Relaxed structures from a DFT study of interstitial He at the 1/2⟨111⟩ 71° mixed dislocation in Ta (Im-3m)

They can include metastable forms and reference structures, such as a clean host or a free molecule. Learned potentials proposed many of the starting structures, and made any amorphous part.

The defect in the perfect supercell (HeTa216), relaxed in PBEsol with the first 18 atoms held:
217
Lattice="21.4369 0 -0.9474 12.0583 20.8855 0 0 0 8.5265" pbc="T T T"
Ta 24.117 9.283 0
Ta 20.097 11.603 0
Ta 6.699 6.962 0.947
Ta 18.757 13.924 0.947
Ta 5.359 9.283 1.895
Ta 17.418 11.603 1.895
Ta 24.117 9.283 2.842
Ta 20.097 11.603 2.842
Ta 6.699 6.962 3.79
Ta 18.757 13.924 3.79
Ta 5.359 9.283 4.737
Ta 17.418 11.603 4.737
Ta 24.117 9.283 5.684
Ta 20.097 11.603 5.684
Ta 6.699 6.962 6.632
Ta 18.757 13.924 6.632
Ta 5.359 9.283 7.579
Ta 17.418 11.603 7.579
Ta 0.031 0.001 0.016
Ta 8.038 -0.001 -0.001
Ta 16.07 0.002 0
Ta 4.022 2.323 0
Ta 12.048 2.323 -0.003
Ta 20.109 2.33 -0.006
Ta 8.036 4.642 0
Ta 16.078 4.644 -0.002
Ta 4.02 6.963 0
Ta 12.056 6.964 0
Ta 20.098 6.967 -0.003
Ta 8.039 9.28 0
Ta 16.078 9.284 -0.001
Ta 12.059 11.602 0
Ta 8.041 13.914 0.004
Ta 16.08 13.921 0.002
Ta 24.115 13.922 0
Ta 12.066 16.235 0.005
Ta 20.098 16.244 0.001
Ta 28.134 16.236 0.007
Ta 16.081 18.562 0.003
Ta 24.114 18.564 0
Ta 10.718 -0.001 0.944
Ta 18.774 0.01 0.947
Ta 6.699 2.32 0.947
Ta 14.729 2.327 0.943
Ta 2.683 4.646 0.946
Ta 10.714 4.644 0.946
Ta 18.756 4.65 0.943
Ta 14.737 6.964 0.946
Ta 22.778 6.965 0.946
Ta 10.718 9.282 0.949
Ta 18.758 9.285 0.946
Ta 6.698 11.599 0.949
Ta 14.738 11.602 0.947
Ta 22.776 11.603 0.947
Ta 10.721 13.919 0.949
Ta 22.778 16.244 0.948
Ta 18.759 18.564 0.948
Ta 26.798 18.564 0.947
Ta 2.686 0 0.953
Ta 26.795 13.923 0.951
Ta 14.742 16.241 0.951
Ta 10.729 18.553 0.957
Ta 5.362 -0.001 1.897
Ta 13.391 0.003 1.89
Ta 1.349 2.327 1.894
Ta 9.375 2.321 1.893
Ta 17.414 2.335 1.886
Ta 5.361 4.643 1.895
Ta 13.395 4.646 1.894
Ta 21.439 4.646 1.889
Ta 9.378 6.961 1.895
Ta 17.417 6.967 1.892
Ta 13.398 9.283 1.894
Ta 21.437 9.284 1.894
Ta 9.38 11.599 1.895
Ta 25.455 11.603 1.895
Ta 13.401 13.921 1.897
Ta 21.436 13.923 1.894
Ta 9.379 16.234 1.9
Ta 17.421 16.244 1.897
Ta 25.455 16.241 1.894
Ta 13.405 18.559 1.899
Ta 21.438 18.564 1.895
Ta 29.473 18.558 1.896
Ta 0.014 0.006 2.848
Ta 8.038 -0.001 2.841
Ta 16.059 0.014 2.819
Ta 4.024 2.322 2.843
Ta 12.052 2.328 2.838
Ta 20.114 2.348 2.824
Ta 8.036 4.643 2.841
Ta 16.074 4.653 2.837
Ta 4.02 6.963 2.842
Ta 12.056 6.964 2.841
Ta 20.098 6.966 2.839
Ta 8.038 9.28 2.842
Ta 16.077 9.286 2.841
Ta 12.06 11.601 2.843
Ta 8.037 13.914 2.844
Ta 16.08 13.923 2.843
Ta 24.113 13.921 2.842
Ta 12.062 16.244 2.844
Ta 20.098 16.243 2.842
Ta 28.135 16.23 2.845
Ta 16.082 18.563 2.846
Ta 24.118 18.56 2.842
Ta 18.838 0.06 3.67
Ta 2.688 0 3.794
Ta 10.712 0 3.786
Ta 6.698 2.321 3.788
Ta 14.727 2.334 3.78
Ta 2.682 4.644 3.788
Ta 10.712 4.646 3.788
Ta 18.755 4.654 3.786
Ta 14.737 6.967 3.788
Ta 22.778 6.965 3.787
Ta 10.718 9.282 3.79
Ta 18.757 9.286 3.789
Ta 6.697 11.596 3.79
Ta 14.739 11.604 3.79
Ta 22.775 11.602 3.79
Ta 10.722 13.917 3.79
Ta 26.792 13.917 3.788
Ta 14.741 16.242 3.794
Ta 22.775 16.241 3.79
Ta 10.729 18.556 3.795
Ta 18.759 18.564 3.791
Ta 26.789 18.563 3.785
Ta 5.36 0 4.739
Ta 13.365 0.01 4.729
Ta 1.349 2.323 4.74
Ta 9.372 2.323 4.737
Ta 17.408 2.349 4.724
Ta 5.36 4.643 4.736
Ta 13.392 4.649 4.733
Ta 21.439 4.644 4.736
Ta 9.376 6.963 4.737
Ta 17.417 6.967 4.736
Ta 13.398 9.285 4.737
Ta 21.438 9.284 4.737
Ta 9.38 11.596 4.739
Ta 25.454 11.601 4.739
Ta 13.403 13.921 4.74
Ta 21.435 13.922 4.737
Ta 9.386 16.207 4.735
Ta 17.419 16.245 4.738
Ta 25.451 16.242 4.735
Ta 29.453 18.405 4.71
Ta 13.403 18.562 4.743
Ta 21.436 18.562 4.738
He 29.801 20.301 5.206
Ta 0.012 -0.001 5.688
Ta 8.036 0 5.684
Ta 15.926 0.058 5.716
Ta 4.023 2.324 5.685
Ta 12.039 2.331 5.681
Ta 20.103 2.331 5.681
Ta 8.036 4.642 5.684
Ta 16.076 4.652 5.68
Ta 4.02 6.964 5.684
Ta 12.056 6.965 5.683
Ta 20.097 6.966 5.681
Ta 8.038 9.279 5.685
Ta 16.079 9.284 5.682
Ta 12.06 11.6 5.685
Ta 8.039 13.902 5.687
Ta 16.08 13.922 5.686
Ta 24.113 13.922 5.684
Ta 12.067 16.239 5.688
Ta 20.096 16.244 5.685
Ta 28.127 16.209 5.693
Ta 16.081 18.563 5.687
Ta 24.112 18.561 5.685
Ta 2.682 0 6.633
Ta 10.71 0 6.633
Ta 6.697 2.32 6.632
Ta 14.71 2.345 6.632
Ta 2.683 4.644 6.63
Ta 10.712 4.645 6.63
Ta 18.758 4.647 6.626
Ta 14.738 6.966 6.629
Ta 22.778 6.963 6.63
Ta 10.72 9.28 6.633
Ta 18.759 9.285 6.631
Ta 6.698 11.597 6.633
Ta 14.74 11.6 6.632
Ta 22.776 11.603 6.632
Ta 10.722 13.915 6.637
Ta 26.793 13.919 6.634
Ta 14.743 16.242 6.633
Ta 22.774 16.242 6.631
Ta 10.739 18.543 6.646
Ta 18.758 18.564 6.633
Ta 26.789 18.56 6.636
Ta 18.848 0.04 6.748
Ta 5.36 -0.001 7.58
Ta 13.386 0.006 7.574
Ta 1.347 2.328 7.577
Ta 9.371 2.322 7.578
Ta 17.415 2.334 7.575
Ta 5.36 4.643 7.579
Ta 13.393 4.648 7.579
Ta 21.442 4.648 7.576
Ta 9.377 6.962 7.579
Ta 17.417 6.964 7.577
Ta 13.399 9.282 7.579
Ta 21.437 9.283 7.579
Ta 9.38 11.595 7.58
Ta 25.454 11.602 7.58
Ta 13.404 13.92 7.581
Ta 21.436 13.923 7.579
Ta 9.385 16.228 7.588
Ta 17.421 16.243 7.581
Ta 25.454 16.246 7.581
Ta 29.478 18.542 7.602
Ta 13.406 18.555 7.583
Ta 21.435 18.562 7.58

The defect in the perfect supercell (HeTa216), relaxed in PBEsol with the first 15 atoms held:
217
Lattice="21.4369 0 -0.9474 12.0583 20.8855 0 0 0 8.5265" pbc="T T T"
Ta 8.039 4.641 0
Ta 24.117 9.283 0
Ta 20.097 11.603 0
Ta 6.699 6.962 0.947
Ta 9.379 6.962 1.895
Ta 8.039 4.641 2.842
Ta 24.117 9.283 2.842
Ta 20.097 11.603 2.842
Ta 6.699 6.962 3.79
Ta 9.379 6.962 4.737
Ta 8.039 4.641 5.684
Ta 24.117 9.283 5.684
Ta 20.097 11.603 5.684
Ta 6.699 6.962 6.632
Ta 9.379 6.962 7.579
Ta 0.007 0.003 0.004
Ta 8.037 0.001 -0.002
Ta 16.067 0.01 -0.006
Ta 4.021 2.324 -0.002
Ta 12.055 2.323 -0.005
Ta 20.099 2.335 -0.004
Ta 16.074 4.648 -0.002
Ta 4.021 6.964 -0.001
Ta 12.058 6.961 -0.001
Ta 20.1 6.97 -0.001
Ta 8.039 9.279 0
Ta 16.078 9.283 -0.001
Ta 12.059 11.598 0.001
Ta 8.041 13.911 0.002
Ta 16.084 13.919 0.001
Ta 24.114 13.921 0
Ta 12.07 16.231 0.008
Ta 20.098 16.244 0
Ta 28.119 16.217 0.017
Ta 16.085 18.565 0.002
Ta 24.109 18.565 -0.006
Ta 2.678 0.005 0.947
Ta 10.714 0.002 0.943
Ta 18.761 0.008 0.945
Ta 6.699 2.321 0.947
Ta 14.735 2.321 0.944
Ta 2.683 4.644 0.947
Ta 10.716 4.642 0.946
Ta 18.76 4.651 0.945
Ta 14.736 6.964 0.946
Ta 22.779 6.963 0.947
Ta 10.719 9.279 0.948
Ta 18.758 9.286 0.947
Ta 6.699 11.599 0.95
Ta 14.74 11.601 0.948
Ta 22.777 11.602 0.947
Ta 18.761 13.922 0.948
Ta 22.772 16.243 0.946
Ta 18.758 18.567 0.947
Ta 26.782 18.559 0.94
Ta 10.722 13.912 0.951
Ta 26.794 13.919 0.952
Ta 14.745 16.238 0.951
Ta 10.737 18.551 0.969
Ta 5.359 0.001 1.894
Ta 13.392 0.007 1.89
Ta 1.341 2.324 1.894
Ta 9.376 2.321 1.892
Ta 17.418 2.331 1.889
Ta 5.361 4.642 1.895
Ta 13.395 4.644 1.892
Ta 21.439 4.642 1.89
Ta 17.417 6.966 1.894
Ta 5.36 9.282 1.895
Ta 13.398 9.282 1.895
Ta 21.438 9.282 1.894
Ta 9.38 11.598 1.897
Ta 17.418 11.604 1.894
Ta 25.456 11.601 1.895
Ta 13.402 13.919 1.895
Ta 21.436 13.922 1.894
Ta 9.383 16.23 1.902
Ta 17.422 16.244 1.896
Ta 25.447 16.238 1.894
Ta 13.405 18.562 1.899
Ta 21.434 18.566 1.892
Ta 29.459 18.555 1.894
Ta -0.001 0.001 2.841
Ta 8.037 0.001 2.84
Ta 16.067 0.012 2.832
Ta 4.018 2.321 2.841
Ta 12.054 2.325 2.838
Ta 20.099 2.329 2.834
Ta 16.076 4.646 2.84
Ta 4.02 6.962 2.842
Ta 12.058 6.963 2.842
Ta 20.099 6.966 2.84
Ta 8.039 9.28 2.843
Ta 16.078 9.283 2.841
Ta 12.059 11.601 2.843
Ta 8.041 13.915 2.846
Ta 16.082 13.922 2.843
Ta 24.113 13.919 2.843
Ta 12.067 16.239 2.846
Ta 20.098 16.245 2.842
Ta 28.124 16.235 2.847
Ta 16.078 18.566 2.845
Ta 24.111 18.566 2.835
Ta 2.682 0.002 3.789
Ta 10.715 0.004 3.786
Ta 18.755 0.023 3.766
Ta 6.698 2.321 3.788
Ta 14.73 2.33 3.784
Ta 2.681 4.643 3.789
Ta 10.716 4.644 3.787
Ta 18.756 4.652 3.785
Ta 14.737 6.963 3.788
Ta 22.779 6.964 3.789
Ta 10.719 9.281 3.79
Ta 18.758 9.286 3.789
Ta 6.699 11.598 3.792
Ta 14.741 11.601 3.789
Ta 22.777 11.602 3.789
Ta 10.718 13.921 3.791
Ta 18.76 13.923 3.789
Ta 26.792 13.917 3.792
Ta 14.748 16.242 3.792
Ta 22.774 16.243 3.789
Ta 10.726 18.563 3.789
Ta 18.758 18.567 3.79
Ta 26.765 18.564 3.772
Ta 29.385 18.526 4.619
Ta 5.361 0.004 4.736
Ta 13.39 0.01 4.732
Ta 1.343 2.319 4.734
Ta 9.376 2.322 4.735
Ta 17.412 2.337 4.727
Ta 5.361 4.642 4.736
Ta 13.393 4.646 4.734
Ta 21.441 4.646 4.734
Ta 17.417 6.97 4.735
Ta 5.359 9.282 4.737
Ta 13.398 9.283 4.737
Ta 21.438 9.284 4.736
Ta 9.379 11.601 4.739
Ta 17.419 11.604 4.736
Ta 25.456 11.602 4.737
Ta 13.403 13.917 4.737
Ta 21.436 13.922 4.737
Ta 9.381 16.232 4.74
Ta 17.425 16.243 4.738
Ta 25.449 16.237 4.738
Ta 13.41 18.559 4.741
Ta 21.436 18.567 4.735
Ta 0.007 0.006 5.679
Ta 8.038 0.001 5.682
Ta 16.057 0.023 5.669
Ta 4.022 2.323 5.684
Ta 12.053 2.324 5.682
Ta 20.106 2.356 5.675
Ta 16.075 4.651 5.678
Ta 4.02 6.963 5.684
Ta 12.057 6.965 5.684
Ta 20.099 6.969 5.682
Ta 8.038 9.28 5.685
Ta 16.077 9.285 5.683
Ta 12.059 11.599 5.686
Ta 8.039 13.919 5.689
Ta 16.084 13.92 5.685
Ta 24.113 13.921 5.685
Ta 12.086 16.22 5.683
Ta 20.099 16.245 5.684
Ta 28.13 16.234 5.686
Ta 16.086 18.565 5.682
Ta 24.114 18.565 5.683
He 30.49 19.15 6.161
Ta 2.684 0.005 6.63
Ta 10.715 0.002 6.628
Ta 6.7 2.321 6.63
Ta 14.729 2.326 6.627
Ta 2.683 4.643 6.631
Ta 10.716 4.643 6.63
Ta 18.758 4.663 6.628
Ta 14.736 6.965 6.63
Ta 22.779 6.965 6.63
Ta 10.718 9.281 6.633
Ta 18.759 9.286 6.63
Ta 6.699 11.599 6.634
Ta 14.741 11.6 6.632
Ta 22.776 11.602 6.632
Ta 10.72 13.913 6.635
Ta 18.761 13.923 6.631
Ta 26.795 13.921 6.631
Ta 14.757 16.234 6.634
Ta 22.773 16.242 6.63
Ta 10.87 18.507 6.599
Ta 18.76 18.566 6.632
Ta 26.784 18.566 6.627
Ta 18.78 0.16 6.658
Ta 5.36 0.003 7.577
Ta 13.393 0.004 7.572
Ta 1.345 2.323 7.58
Ta 9.377 2.321 7.577
Ta 17.41 2.358 7.58
Ta 5.361 4.643 7.579
Ta 13.393 4.644 7.576
Ta 21.441 4.649 7.58
Ta 17.417 6.969 7.577
Ta 5.359 9.282 7.579
Ta 13.399 9.28 7.579
Ta 21.439 9.284 7.578
Ta 9.379 11.598 7.58
Ta 17.42 11.602 7.579
Ta 25.456 11.6 7.581
Ta 13.404 13.916 7.583
Ta 21.437 13.922 7.58
Ta 9.389 16.216 7.591
Ta 17.425 16.242 7.579
Ta 25.447 16.242 7.575
Ta 13.432 18.555 7.586
Ta 21.436 18.565 7.577
Ta 29.395 18.506 7.698
